Simulation summary

With rev-vdW-DF2, we obtain for CH3I adsorbed at the (011) face of PtSi with Si termination (axis convention b < a < c) a change in zero-point energy upon adsorption of 0.02 eV, a Bader charge on the adsorbate (net) of 0.17 e, a work function shift on adsorption at 1 adsorbate per 1.58 nm² of -0.62 eV and a harmonic ν_max of the adsorbate of 3106 cm⁻¹.